Computed values

Calculations on rhombohedral Sn4P3H (R-3m) with r2SCAN+rVV10 yield a ρ_calc of 5.90 g/cc, a formation energy with respect to competing phases of 161 meV atom⁻¹, a cohesive energy of 3.24 eV atom⁻¹ and a DOS at the Fermi level of 0.37 per eV per atom. Calculations on a (130)-oriented surface of monoclinic KFeAlH6 (C2/m) (spin-unpolarized) with r2SCAN+rVV10 (remark: may be polar) yield a surface energy of 0.44 J m⁻². Calculations on a (112)-oriented surface of tetragonal tantalum borate (I41/a) with r²SCAN yield a surface energy of 0.75 J m⁻². Calculations on rhombohedral WMoS4 (R3m) (temperature: 300) with r2SCAN+rVV10 yield a κL (avg., isotopically pure, 300 K, r2SCAN-BTE) of 114.57 W/(m K), a four-phonon (4ph) share of scattering among the phonons responsible for heat transport at 300 K from the Peierls–Boltzmann equation in r2SCAN of 4.0 %, a κ-weighted median phonon MFP (r2SCAN, BTE, 300 K) of 218.9 nm and a gain in phonon thermal conductivity at 300 K on removing isotope scattering (r2SCAN with a dispersion correction) of 24.5 %. Calculations on tetragonal Ti4N3 (I4/mmm) with isotropic Eliashberg theory in r2SCAN yield a superconducting transition temperature from isotropic Eliashberg theory of 4.0 K. With r²SCAN, we obtain for orthorhombic ScGaAs2 (Cmc21) a shear modulus G of 37 GPa and a Young's modulus of elasticity of 93 GPa. Calculations on orthorhombic SrSb2Te10 (C2221) with r²SCAN yield a ρ_calc of 5.46 g/cc, a formation energy with respect to competing phases of 109 meV atom⁻¹ and a cohesive energy of 2.53 eV atom⁻¹. Experiment gives Li2BaGeS4 (I-42m) a density of 3.303 g/cm³ (tetragonal, calculated from X-ray cell). Calculations on Li2BaGeS4 (I-42m) with r²SCAN yield a ρ_calc of 3.23 g/cc, a formation energy with respect to competing phases of -23 meV atom⁻¹ and a cohesive energy of 4.07 eV atom⁻¹.